Computed values

Within r2SCAN, Se4TaTi [Cmmm] is found to have a DOS within ~0.2 eV of E_F of 0.504 states/eV per atom.

Within PBEsol, AlMn2Sb [P21] (+2% strain applied along the [001] axis) is found to have a DOS within ~0.2 eV of E_F of 0.546 states/eV per atom, a spin polarization near E_F of -35.18 % and a largest on-site spin moment of 2.475 μB.

A nanosheet of SeTeZr was studied in WC, where its DOS within ~0.2 eV of E_F equals 0.275 states/eV per atom.

Within r2SCAN, Pb3Si5 [Pmm2] ((001) plane strained biaxially by -2%) is found to have a DOS within ~0.2 eV of E_F of 0.243 states/eV per atom and a mean biaxial stress (tension positive) of -1.417 GPa.

Within PBE, Al3Cu [P63/mmc] (constrained to the IrAl3 lattice) is found to have a DOS within ~0.2 eV of E_F of 0.427 states/eV per atom.

Nb4TiN5 [I4/mmm] was studied in PBE (remark: doubtful), where its DOS within ~0.2 eV of E_F equals 0.459 states/eV per atom.

Within PW91, NaMoSO [R3m] (+2% biaxial strain in the (0001) plane, other dimensions held) is found to have a DOS within ~0.2 eV of E_F of 0.455 states/eV per atom and a mean Fermi velocity ⟨v_F⟩ of 4.270 10⁵ m/s.

Within revTPSS, TiMo2 [Fmmm] (+2% uniaxial strain along [010]) is found to have a DOS within ~0.2 eV of E_F of 1.053 states/eV per atom and a mean Fermi velocity ⟨v_F⟩ of 4.470 10⁵ m/s.

Within PBEsol+SOC, rock-salt zirconium carbide is found to have a DOS within ~0.2 eV of E_F of 0.152 states/eV per atom and a mean Fermi velocity ⟨v_F⟩ of 5.351 10⁵ m/s.

Within LDA, Mn2PCl [P3m1] (no spin) is found to have a DOS within ~0.2 eV of E_F of 0.975 states/eV per atom and a mean Fermi velocity ⟨v_F⟩ of 1.894 10⁵ m/s.

Within rev-vdW-DF2, BiLiMg [P4/nmm] is found to have a DOS within ~0.2 eV of E_F of 0.237 states/eV per atom.

Au4O4V [I-42m] (+2% strain applied along the [001] axis) was studied in PBE, where its DOS within ~0.2 eV of E_F equals 0.345 states/eV per atom.

Within PBE, LiMgSn [F-43m] (+3% [111] uniaxial strain, lateral dimensions fixed) is found to have a DOS within ~0.2 eV of E_F of 0.442 states/eV per atom and a mean Fermi velocity ⟨v_F⟩ of 8.195 10⁵ m/s.

Within r2SCAN, CoCuRu2 [Pmm2] is found to have a DOS within ~0.2 eV of E_F of 0.965 states/eV per atom, a mean Fermi velocity ⟨v_F⟩ of 2.882 10⁵ m/s, a spin polarization near E_F of -4.15 % and a largest on-site spin moment of 1.826 μB.

Ag2Cu4Ni [I4mm] ((001) plane strained biaxially by -1.5%) was studied in PBEsol, where its DOS within ~0.2 eV of E_F equals 0.371 states/eV per atom and its energy difference ΔE with respect to the unstrained lattice equals 0.757 meV/atom.

hcp magnesium was studied in LDA (remark: doubtful), where its DOS within ~0.2 eV of E_F equals 0.368 states/eV per atom.

Within PBE, BiGaPt2 [Pmmn] is found to have a DOS within ~0.2 eV of E_F of 0.406 states/eV per atom.

SrNbO3 [Pm-3m] (at 10 GPa) was studied in PBEsol, where its DOS within ~0.2 eV of E_F equals 0.218 states/eV per atom.

Within r2SCAN, As2AuTl [P4/mmm] is found to have a DOS within ~0.2 eV of E_F of 0.366 states/eV per atom and a mean Fermi velocity ⟨v_F⟩ of 8.549 10⁵ m/s.

Within rev-vdW-DF2, BaTaO3 [Pm-3m] (-2% biaxial strain in the (111) plane) is found to have a DOS within ~0.2 eV of E_F of 0.226 states/eV per atom, an energy difference ΔE with respect to the unstrained lattice of 11.24 meV/atom and a mean biaxial stress (tension positive) of -6.667 GPa.

Within TPSS, AuCu2Sn [Fm-3m] (constrained to the Cu2CoSn lattice) is found to have a DOS within ~0.2 eV of E_F of 0.207 states/eV per atom and a mean Fermi velocity ⟨v_F⟩ of 12.63 10⁵ m/s.

A nanosheet of NbSeTe was studied in rSCAN, where its DOS within ~0.2 eV of E_F equals 0.987 states/eV per atom.

Within r2SCAN, Si4TaTi [F222] is found to have a DOS within ~0.2 eV of E_F of 0.246 states/eV per atom.

Within PBEsol, C4HfMoTa2 [R3m] (+3% [1-100] uniaxial strain, lateral dimensions fixed) is found to have a DOS within ~0.2 eV of E_F of 0.333 states/eV per atom, an energy difference ΔE with respect to the unstrained lattice of 17.29 meV/atom and a uniaxial stress (tension positive) of 16.33 GPa.

rutile tungsten dioxide ((001) plane strained biaxially by -1.5%) was studied in PBEsol, where its DOS within ~0.2 eV of E_F equals 0.264 states/eV per atom.

Within WC, Ti2TaMoSi4 [Pmm2] (-1.5% biaxial strain in the (001) plane) is found to have a DOS within ~0.2 eV of E_F of 0.467 states/eV per atom.

Within SCAN, Si4Ta2TiV [Pmm2] (shear strain of +2.25% between the [010] and [001] directions) is found to have a DOS within ~0.2 eV of E_F of 0.425 states/eV per atom.

Al4CuNi3 [R-3m] was studied in rVV10, where its DOS within ~0.2 eV of E_F equals 0.348 states/eV per atom.

Cs4Ge3S3 [Fmm2] (constrained to the Cs4Si3S3 lattice) was studied in r2SCAN (remark: doubtful), where its DOS within ~0.2 eV of E_F equals 0.262 states/eV per atom.

Within PBE, La2MnAlO6 [P4/mmm] (at 4 GPa) (remark: doubtful: the average over energy may be far from the value at the Fermi level itself, and can even change the other way) is found to have a DOS within ~0.2 eV of E_F of 0.179 states/eV per atom and a spin polarization near E_F of -35.69 %.

Within PBEsol, Cu4NbTi [Amm2] ((001) plane strained biaxially by -1%) is found to have a DOS within ~0.2 eV of E_F of 0.640 states/eV per atom, an energy difference ΔE with respect to the unstrained lattice of 1.820 meV/atom and a mean biaxial stress (tension positive) of -2.053 GPa.

Within PBEsol, FeO6Sr2V [P4/mmm] (under 4 GPa pressure) is found to have a DOS within ~0.2 eV of E_F of 0.263 states/eV per atom, a spin polarization near E_F of -33.05 % and a largest on-site spin moment of 2.566 μB.